Calculated properties

α-As, uniaxially strained by +1.5% along [11-20]
functional: r2SCAN+rVV10
total energy per atom referenced to zero strain: 1.277 meV/atom
longitudinal stress in uniaxial tension (+) or compression (−): 1.323 GPa

AuAgCl6 (P312), (0001)-plane biaxial strain: +0.75%
functional: r2SCAN
total energy per atom referenced to zero strain: 0.230 meV/atom
average in-plane stress (tensile positive): 0.356 GPa

NaInO2 (R-3m), uniaxially strained by -0.8% along [1-100]
functional: PBEsol
total energy per atom referenced to zero strain: 0.445 meV/atom
longitudinal stress in uniaxial tension (+) or compression (−): -1.532 GPa

SrSnO3 (Imma), under uniaxial strain of +3.6% in the [010] direction, other dimensions fixed
functional: r2SCAN
total energy per atom referenced to zero strain: 13.16 meV/atom
longitudinal stress in uniaxial tension (+) or compression (−): 8.689 GPa

Zn2InSb2 (I4/mmm), -2.4% biaxial strain in the (110) plane
functional: PET-MAD-S 1.6 (machine-learned potential)
total energy per atom referenced to zero strain: 2.216 meV/atom
average in-plane stress (tensile positive): -0.511 GPa

cubic NbC, applied [110]–[001] shear of +1.12%
functional: HSE06
total energy per atom referenced to zero strain: 0.958 meV/atom
shear stress τ: 2.363 GPa

Ni3ZnO7 (R-3), (0001)-plane biaxial strain: +1%
functional: r2SCAN
total energy per atom referenced to zero strain: 2.161 meV/atom
average in-plane stress (tensile positive): 3.649 GPa

Ti4CoNiAl5 (Pm), (010)-plane biaxial strain: -1%
functional: CHGNet 0.3.0 (machine-learned potential)
total energy per atom referenced to zero strain: 1.257 meV/atom
average in-plane stress (tensile positive): -1.176 GPa

InGa5B2P8 (R3m), uniaxially strained by +0.8% along [0001]
functional: PET-OMAD-S (machine-learned potential)
total energy per atom referenced to zero strain: 0.682 meV/atom
longitudinal stress in uniaxial tension (+) or compression (−): 1.442 GPa

SiSb4Te7 (P-3m1), biaxially strained by +2.4% in the (0001) plane, cell otherwise fixed
functional: r2SCAN+rVV10
total energy per atom referenced to zero strain: 10.77 meV/atom
average in-plane stress (tensile positive): 2.187 GPa

MgZnSSe (Pm), (001)-plane biaxial strain: +0.8%
functional: LDA
total energy per atom referenced to zero strain: 0.956 meV/atom
average in-plane stress (tensile positive): 0.932 GPa

HfPtGe (Pnma), (010)-plane biaxial strain: +0.5%
functional: r2SCAN
total energy per atom referenced to zero strain: 0.758 meV/atom
average in-plane stress (tensile positive): 1.436 GPa

TiMnV4Mo2 (Pmmn), (001)-plane biaxial strain: -1.6%
functional: SevenNet-l3i5 (machine-learned potential)
total energy per atom referenced to zero strain: 4.952 meV/atom
average in-plane stress (tensile positive): -3.401 GPa

AuRh7 (Fm-3m), uniaxially strained by -2.4% along [110]
functional: GFN1-xTB (tight binding)
total energy per atom referenced to zero strain: 4.259 meV/atom
longitudinal stress in uniaxial tension (+) or compression (−): -4.423 GPa

Co5Ni4 (I4/mmm), applied [001]–[110] shear of +2.25%
functional: PET-OMat-S (machine-learned potential)
total energy per atom referenced to zero strain: 2.343 meV/atom
shear stress τ: 3.113 GPa

CuGaTe2 (Pm), biaxially strained by +1.6% in the (001) plane, cell otherwise fixed
functional: r2SCAN+D3(BJ)
total energy per atom referenced to zero strain: 3.602 meV/atom
average in-plane stress (tensile positive): 1.464 GPa

CoPt3Al12 (P4/mmm), (001)-plane biaxial strain: -1.5%
functional: EAM (force field)
total energy per atom referenced to zero strain: 3.651 meV/atom
average in-plane stress (tensile positive): -2.576 GPa

Rb2K2CdBi2 (R-3m), (10-10)-plane biaxial strain: +1%
functional: PBEsol
total energy per atom referenced to zero strain: 0.603 meV/atom
average in-plane stress (tensile positive): 0.238 GPa

TiCoSi (Pnma), -2.4% biaxial strain in the (001) plane, other dimensions held
functional: SevenNet-l3i5 (machine-learned potential)
total energy per atom referenced to zero strain: 19.43 meV/atom
average in-plane stress (tensile positive): -10.61 GPa

V3B4 (Immm), uniaxially strained by +3% along [001]
functional: MACE-MPA-0 (machine-learned potential)
total energy per atom referenced to zero strain: 14.25 meV/atom
longitudinal stress in uniaxial tension (+) or compression (−): 17.44 GPa

Mn3AsCl2Br (Pm), (010)-plane biaxial strain: -1.5%
functional: SevenNet-0 (machine-learned potential)
total energy per atom referenced to zero strain: 1.180 meV/atom
average in-plane stress (tensile positive): -0.411 GPa

Cd6Zn2Se5Te3 (P3m1), applied [0001]–[1-100] shear of +2.25%
functional: PBEsol
total energy per atom referenced to zero strain: 0.563 meV/atom
shear stress τ: 0.282 GPa

Cu2ZnSi2 (C2/m), +2% biaxial strain in the (001) plane
functional: MACE-MPA-0 (machine-learned potential)
total energy per atom referenced to zero strain: 4.572 meV/atom
average in-plane stress (tensile positive): 2.388 GPa

W3MoSe4Te4 (Cm), +2% uniaxial strain along [100], other dimensions held
functional: rev-vdW-DF2
total energy per atom referenced to zero strain: 0.989 meV/atom
longitudinal stress in uniaxial tension (+) or compression (−): 0.733 GPa

SnMg2F6 (P-62m), under uniaxial strain of +1% in the [0001] direction, other dimensions fixed
functional: PBEsol
total energy per atom referenced to zero strain: 0.132 meV/atom
longitudinal stress in uniaxial tension (+) or compression (−): 1.032 GPa

Mg2CdS2Te (Cmc21), (001)-plane biaxial strain: +4.5%
functional: r2SCAN
total energy per atom referenced to zero strain: 26.06 meV/atom
average in-plane stress (tensile positive): 3.340 GPa

Fe7InN2 (Fm-3m), biaxially strained by +1.5% in the (001) plane, cell otherwise fixed
functional: PET-OMat-S (machine-learned potential)
total energy per atom referenced to zero strain: 6.042 meV/atom
average in-plane stress (tensile positive): 5.334 GPa

LaCrCl2F4 (I4/mmm), biaxially strained by +2% in the (001) plane, cell otherwise fixed
functional: MACE-MPA-0 (machine-learned potential)
total energy per atom referenced to zero strain: 10.09 meV/atom
average in-plane stress (tensile positive): 3.188 GPa

Ga5Al3Se5S3 (P3m1), uniaxially strained by +0.75% along [1-100]
functional: SevenNet-l3i5+D3(BJ) (machine-learned potential)
total energy per atom referenced to zero strain: 0.308 meV/atom
longitudinal stress in uniaxial tension (+) or compression (−): 0.558 GPa

Ta4FeP (P4/mcc), +2.4% biaxial strain in the (001) plane, other dimensions held
functional: SevenNet-l3i5 (machine-learned potential)
total energy per atom referenced to zero strain: 27.72 meV/atom
average in-plane stress (tensile positive): 11.16 GPa

Ca2SnO4 (Pbam), (001)-plane biaxial strain: +1.5%
functional: PBEsol
total energy per atom referenced to zero strain: 4.322 meV/atom
average in-plane stress (tensile positive): 3.695 GPa

PbMoF6 (P312), uniaxially strained by +1.5% along [0001]
functional: CHGNet 0.3.0 (machine-learned potential)
total energy per atom referenced to zero strain: 0.260 meV/atom
longitudinal stress in uniaxial tension (+) or compression (−): 0.323 GPa